Calculated properties

With harmonic transition-state theory on RPBE//rev-vdW-DF2, we obtain for the surface step Rh(acac)(CO)$_2$* → Rh(acac)(CO)* + CO* on Zn-precovered Rh(111) (15.9 Zn/nm²) (1.57 nm² cell, acac: acetylacetonate) (remark: may be too fast, as any rise to the separated fragments isn't counted; the reactant is unbound in this method, so this means little) a log₁₀ of the forward rate constant k$_f$ (s⁻¹) at 200 °C of 3.4, a log₁₀ of the forward rate constant k$_f$ (s⁻¹) at 300 °C of 5.0 and a log₁₀ of the forward rate constant k$_f$ (s⁻¹) at 400 °C of 6.2.

With harmonic transition-state theory on r2SCAN+rVV10//rev-vdW-DF2, we obtain for the reaction Ru(Me-amd)2(CO)2* → Ru(Me-amd)2(CO)* + CO* on Ru(0001) precovered with 5.0 CH3 per nm² (1.59 nm² cell, Me-amd: N,N'-dimethylacetamidinate) (remark: the same calculation in rev-vdW-DF2 missed its lab check on clean surfaces' barriers; may be too fast, as any rise to the separated fragments isn't counted) a log₁₀ of the forward rate constant k$_f$ (s⁻¹) at 200 °C of 7.0, a log₁₀ of the forward rate constant k$_f$ (s⁻¹) at 300 °C of 8.2 and a log₁₀ of the forward rate constant k$_f$ (s⁻¹) at 400 °C of 9.0.

With harmonic transition-state theory on optB88-vdW//rev-vdW-DF2, we obtain for hydrogen-assisted abstraction MoCl$_4$* + H* → MoCl$_3$* + HCl* on Mo(321) precovered with 10.8 H per nm² (A = 1.11 nm²) (remark: the same calculation in rev-vdW-DF2 missed its lab check on clean surfaces' barriers; an adsorbed state may be short-lived; it may split as it lands; the layer rearranges into a higher form than its reference, and a lower one may exist; only an estimate, as no saddle converged; may be too fast, as any rise to the separated fragments isn't counted) a 200 °C forward rate constant per site at unit coverages, log10(k/s⁻¹) of -7.4, a 300 °C forward rate constant per site at unit coverages, log10(k/s⁻¹) of -3.5 and a 400 °C forward rate constant per site at unit coverages, log10(k/s⁻¹) of -0.8.

Calculations on the elementary step Ir(CH$_2$CHCH$_2$)(CO)$_3$* → Ir(CH$_2$CHCH)(CO)$_3$* + H* on NH-covered Ir(211) with 7.7 preadsorbed NH per nm² (A = 1.82 nm²) with harmonic transition-state theory on optB88-vdW//rev-vdW-DF2 (remark: the same calculation in rev-vdW-DF2 missed its lab check on clean surfaces' barriers; an adsorbed state may be short-lived; it may split as it lands; the barrier may be far too high, as the path may not begin at the reactant's lowest pose; the barrier may be far too high, as the top wasn't joined to the reactant; no saddle, as the path falls straight to the products; may be too fast, as any rise to the separated fragments isn't counted; further bonds break past the saddle) yield a log₁₀ of the forward rate constant k$_f$ (s⁻¹) at 200 °C of 1.3, a log₁₀ of the forward rate constant k$_f$ (s⁻¹) at 300 °C of 3.4 and a log₁₀ of the forward rate constant k$_f$ (s⁻¹) at 400 °C of 4.8.